DFT results

Crystal & Space group & Case & Theory & Remark & Calculated band gap [eV] \\
\hline
Au2 Cu8 Ge1 & - & slab cut parallel to the (100) plane, ~13 Å thick, indexed on the ordered crystal's axes, outermost Au replaced by Pt & hybrid DFT (HSE06) & - & 0.00 \\
TiAl3-type VPt₃ (100) surface & - & film thickness 5.8 Å & DFT-LDA & - & 0.00 \\
Al1 C8 Co2 Fe1 Mn4 & C2 & - & hybrid DFT (HSE06) & - & 0.00 \\
VCrCl4I2 & C2/m & - & hybrid DFT (HSE06) & not the ground state & 1.88 \\
Ba2ZnSeO6 & Fm-3m & - & hybrid DFT (HSE06) & - & 1.42 \\
Co1 Ni5 Rh4 & C2/m & - & AM05 & - & 0.00 \\
Rh1 Ti7 (100) surface & Immm & film thickness 7.7 Å & r²SCAN+D3(BJ)+SOC & - & 0.00 \\
Mo1 Nb1 Se6 W1 & Cm & - & GFN1-xTB (tight binding) & - & 0.00 \\
Al1 Mg1 Pt2 (110) surface & P4/mmm & film thickness 4.1 Å & optB88-vdW & - & 0.00 \\
CaPt2In & P63/mmc & (10-10) surface, 11.8 Å film & hybrid DFT (HSE06) & - & 0.00 \\
HfZr4CN4 & Imm2 & - & hybrid DFT (HSE06) & - & 0.00 \\
Ge1 O6 Si2 & C2 & - & DFT (r2SCAN) & - & 5.51 \\